Formula  Case  Method  Remark  Result
tungsten disulfide (WS₂)  recoil event initiated on the sulfur sublattice, 2H polytype, coordination 3 to W, 150-atom box at 0 K, r2SCAN+rVV10-relaxed lattice, recoil direction about 3° from [0001], 47° away from a neighbour bond, impact parameter 0.2 Å relative to the S atom 3.1 Å ahead, single 35.7 eV recoil trajectory  r2SCAN molecular dynamics  may be off, as a trajectory didn't conserve energy well  excess potential energy over the defect-free crystal at t = 38.94 fs 14.26 eV; excess potential energy over the defect-free crystal at t = 59.87 fs 20.04 eV; excess potential energy over the defect-free crystal at t = 87.72 fs 24.75 eV; excess potential energy over the defect-free crystal at t = 132.47 fs 22.97 eV; excess potential energy over the defect-free crystal at t = 196.49 fs 21.59 eV; excess potential energy over the defect-free crystal at t = 296.44 fs 22.65 eV
IGZO (InGaZnO₄)  recoil event initiated on the oxygen sublattice, layered, Ga/Zn-ordered structure, axes b < a < c, bonded to 1 Ga and 3 In, 182-atom cell at 0 K, kicked along [-1 0.76 0.51], 20° from pointing at a bonded neighbour, on a line that passes 0.8 Å from the In atom 2.1 Å ahead, one trajectory after a recoil of 29.7 eV  r2SCAN molecular dynamics  may be off, as a trajectory didn't conserve energy well; may depend on the k-points and the cell's size  excess potential energy over the defect-free crystal at t = 2.97 fs 2.91 eV; excess potential energy over the defect-free crystal at t = 4.17 fs 7.15 eV; excess potential energy over the defect-free crystal at t = 5.41 fs 13.92 eV; excess potential energy over the defect-free crystal at t = 8.31 fs 17.15 eV; excess potential energy over the defect-free crystal at t = 12.78 fs 8.46 eV; excess potential energy over the defect-free crystal at t = 19.18 fs 12.12 eV